compound; symmetry; case; theory; remark; result
MoN (molybdenum nitride); Pnma; oxygen trapped by the nitrogen vacancy, 6 Mo and 3 N around the oxygen atom; RPBE on rescaled r²SCAN geometries; "not checked against measurements; the lowest interstitial has a host atom off its site, which may take a high barrier to reach; in the undisturbed crystal it would dissolve less, bind to vacancies much more strongly and perhaps move faster"; "binding energy of interstitial O to the vacancy (positive if they attract, without zero-point energy) 3.77 eV; binding energy of interstitial O to the vacancy (positive if they attract, with zero-point energy from r2SCAN) 3.77 eV"
ZrN; Fm-3m; O trapped at a vacancy of Zr, O next to 3 Zr and 4 N; r2SCAN; "not checked against measurements; a site further from the vacancy may bind it more"; "binding energy of interstitial O to the vacancy (positive if they attract, without zero-point energy) 0.07 eV; binding energy of interstitial O to the vacancy (positive if they attract, with zero-point energy) 0.08 eV"
Ti2CN; I41/amd; O trapped at a vacancy of N, O next to 6 Ti; r²SCAN+rVV10 on rescaled r²SCAN geometries; "not checked against measurements; the lowest interstitial has a host atom off its site, which may take a high barrier to reach; in the undisturbed crystal it would dissolve less, bind to vacancies much more strongly and perhaps move faster"; "binding energy of interstitial O to the vacancy (positive if they attract, without zero-point energy) 5.79 eV; binding energy of interstitial O to the vacancy (positive if they attract, with zero-point energy from r2SCAN) 5.80 eV"
Pt-Al compound PtAl2; Fm-3m; oxygen trapped by the aluminum vacancy, O with 3 Al neighbors, one Pt vacates its site to form the antisite Pt_Al; r²SCAN+rVV10 on rescaled r²SCAN geometries; "not checked against measurements; the lowest interstitial has a host atom off its site, which may take a high barrier to reach; in the undisturbed crystal it would dissolve less, bind to vacancies more strongly and perhaps move faster"; "binding energy of interstitial O to the vacancy (positive if they attract, without zero-point energy) 0.34 eV; binding energy of interstitial O to the vacancy (positive if they attract, with zero-point energy from r2SCAN) 0.34 eV"
Nb2N (niobium nitride); P-31m; oxygen trapped by the niobium vacancy, 5 Nb and 2 N around the oxygen atom; r2SCAN; not checked against measurements; "binding energy of interstitial O to the vacancy (positive if they attract, without zero-point energy) 1.18 eV; binding energy of interstitial O to the vacancy (positive if they attract, with zero-point energy) 1.17 eV"
Mo2C; Pbcn; O trapped at a vacancy of Mo, O next to 5 Mo and 2 C; r²SCAN+rVV10 on rescaled r²SCAN geometries; "not checked against measurements; the lowest interstitial has a host atom off its site, which may take a high barrier to reach; in the undisturbed crystal it would dissolve less, bind to vacancies more strongly and perhaps move faster; a lower form may have been missed"; "binding energy of interstitial O to the vacancy (positive if they attract, without zero-point energy) 1.21 eV; binding energy of interstitial O to the vacancy (positive if they attract, with zero-point energy from r2SCAN) 1.24 eV"